Calculated properties

Within dielectric-dependent range-separated hybrid r2SCAN, aluminum substituting for tin in a free-standing black-phosphorus-like puckered SnSe monolayer (remark: such values missed their lab check) is found to have a (+/0) charge transition level above the VBM of 1.27 eV, a (+/0) charge transition level below the CBM of 0.92 eV and a CTL (+1/0) w.r.t. vacuum of -3.81 eV.

Within DD-RSH-CAM, La_{Zn} in Zn4SeS3 in P-43m (ordered phase of the alloy) (remark: less sure for a partly filled d or f shell; a charge may not be stable; the carriers may be the host's own; this method missed its lab check) is found to have a (+/-) charge transition level above the VBM of 3.60 eV and a (+/-) charge transition level below the CBM of 0.11 eV.